Simulation summary

Q: What does HSE06 give for a Hg interstitial in Cd2HgO3 (space group R-3m) (remark: further charges may be stable)?
A: The transition level ε(+/2+) measured from the VBM is 1.24 eV, the transition level ε(+/2+) measured down from the CBM is 0.07 eV, the transition level ε(0/+) measured from the VBM is 1.30 eV and the transition level ε(0/+) measured down from the CBM is 0.02 eV.

Q: What does r2SCAN with HSE06 band edges give for Mg on the Ti site in TiMg6O8 (space group Fm-3m) (remark: further charges may be stable)?
A: The zero-phonon line for electron capture in charge state -1 is 3.12 eV, the structural relaxation energy after a defect of charge -1 captures an electron is 1.17 eV, the average vibrational quantum for electron capture by a centre of charge -1 is 66 meV, the lower bound on the HR factor for electron capture at charge -1 is 17.7, the configuration-coordinate crossing-point barrier for electron capture by the -1 charge state is 0.81 eV and the E_em (radiative e⁻ capture, initial charge -1) is 1.95 eV.

Task: estimate the r2SCAN result for the (11-20) surface of YbMo6Se8 (space group R-3) (ending in half a plane of Se over half a plane of Se and Mo).
Answer: out-of-plane displacement of outer selenium atoms (positive away from the slab centre) 0.06 Å

Task: estimate the r2SCAN result for a NbTa2O7F(100) slab (space group Cmmm) (terminated by 2 O over Ta2NbO3F).
Answer: out-of-plane displacement of outer oxygen atoms (positive away from the slab centre) -0.03 Å

Task: estimate the r2SCAN+U result for the (11-1) surface of BaW2O6 (space group C2/m) (ending in 2 O over W).
Answer: filled surface-state level above E_v 0.27 eV and mean tensile surface stress (τ_11 + τ_22)/2 1.0 N/m

Task: estimate the r2SCAN+rVV10 result for a Sn3Se4(0001) slab (space group R-3m) (terminated by Se over Sn).
Answer: cleavage energy per unit area 20.6 meV/Å^2 and mean tensile surface stress (τ_11 + τ_22)/2 0.3 N/m

Q: What does HSE06 give for a Sr2VO9P2(10-1) slab (space group Cc) (terminated by 2 O over 2 O and Sr2VOP2, from the bulk band edges)?
A: The VBM depth below vacuum is 6.84 eV.

Task: estimate the r2SCAN with HSE06 band edges result for a Sc interstitial in cubic scandium fluoride.
Answer: zero-phonon line for hole capture in charge state +2 6.10 eV, lattice relaxation energy for hole capture by the +2 charge state 2.02 eV, average vibrational quantum for hole capture by a center of charge +2 42 meV, classical barrier for nonradiative hole capture in charge state +2 2.07 eV, PL band maximum ħω_max for radiative capture of a VBM hole in charge state +2 4.08 eV and emission bandwidth at 300 K for hole capture by a center of charge +2 0.84 eV

Task: estimate the r2SCAN result for a SnZnCa(10-10) slab (space group P6_3/mmc) (terminated by half a layer of Ca over ZnSn).
Answer: out-of-plane displacement of outer calcium atoms (positive away from the slab centre) -0.24 Å

Task: estimate the HSE06 result for a Be-for-B substitution in stillwellite-type barium borophosphate (remark: further charges may be stable).
Answer: transition level ε(0/+) measured from the VBM 0.61 eV, transition level ε(0/+) measured down from the CBM 6.92 eV, transition level ε(−/0) measured from the VBM 0.89 eV and transition level ε(−/0) measured down from the CBM 6.64 eV

In experiments on NiFe (Fm-3m), the saturation magnetisation is 1.596 T (298 K).
Task: estimate the r2SCAN result for tetrataenite (NiFe).
Answer: μ_0M_s 1.84 T and spin polarization ratio at the Fermi level -55 %

Task: estimate the r2SCAN+rVV10 with HSE06 band edges result for Cd vacancy in MgCdSn2As4 (space group I-4) (remark: further charges may be stable).
Answer: transition level ε(2−/0) measured from the VBM 0.29 eV and transition level ε(2−/0) measured down from the CBM 0.55 eV

Q: What does HSE06 give for a substitutionally disordered alloy of RuSi0.891Ge0.109 (space group P2_13)?
A: The calculated min. direct gap is 0.83 eV and the calculated bowing parameter b of the energy gap is 0.21 eV.

Q: What does r2SCAN+rVV10 with HSE06 band edges give for Cl on S's site in δ-GeS2 (space group I41/acd) (site 16d at 0 0.25 0.01)?
A: The transition level ε(0/+) measured from the VBM is 1.94 eV, the transition level ε(0/+) measured down from the CBM is 1.41 eV, the transition level ε(−/0) measured from the VBM is 2.21 eV and the transition level ε(−/0) measured down from the CBM is 1.15 eV.

Task: estimate the r2SCAN result for Dy2CuB8O16 (space group P21/c).
Answer: site-projected moment m(Cu), neglecting 4f moments 0.71 Bohr magnetons

Task: estimate the HSE06 result for a half-Heusler lithium zinc nitride(311) slab (terminated by half a layer of Li over N, from the bulk band edges).
Answer: CBM depth below vacuum 1.66 eV

Task: estimate the r2SCAN result for a neutral O vacancy in CaIrO3 (space group Cmcm) (site 8f at 0 0.37 0.55, O-rich).
Answer: formation energy E_f 3.53 eV

Task: estimate the r2SCAN result for an Al2Co3B2(061) slab (space group Cmmm) (terminated by B over Co).
Answer: out-of-plane displacement of outer boron atoms (positive away from the slab centre) -0.12 Å

Q: What does r2SCAN with HSE06 band edges give for a N-for-O substitution in GaInBa2O5 (space group Imma) (4c position, (x, y, z) = (0.25, 0.25, 0.25))?
A: The full width at half maximum of the emission band at 300 K for electron capture at charge 0 is 0.59 eV.

Task: estimate the r2SCAN with HSE06 band edges result for F vacancy in K2LiGaF6 (space group Fm-3m) (in the growth that favours it most).
Answer: formation energy (E_F = E_g/2) -0.01 eV

Q: What does HSE06 give for a substitutionally disordered alloy of SrHf0.75Zr0.25O3 (space group I4/mcm) (remark: The cell didn't keep the structure that is given, since the atoms of one kind of site moved 0.34 Å together, so its values are those of a distorted form)?
A: The calculated E_g (with SOC) is 5.52 eV and the calculated min. direct gap is 5.80 eV.

Q: What does r2SCAN+rVV10 give for an Al2Ag2Te3S(11-1) slab (space group C2) (terminated by AlTe over Te and, on the other side, terminated by S over AgAlTe)?
A: The avg. surface energy γ_s is 0.49 J/m2 and the mean surface stress (f_xx + f_yy)/2 (tension positive) is 0.7 N/m.

Task: estimate the r2SCAN result for a barium hydroxybromide(100) slab (space group Pnma) (terminated by H over Ba).
Answer: out-of-plane displacement of outer hydrogen atoms (positive away from the slab centre) -0.43 Å

Q: What does HSE06 give for a defect pair of an Al-for-Hf substitution and an interstitial Cu atom in monoclinic hafnia (remark: the host may rearrange around Al_Hf(+1))?
A: The binding energy E_b (Fermi level at the host's own trapped hole's level, positive = bound) is 0.88 eV.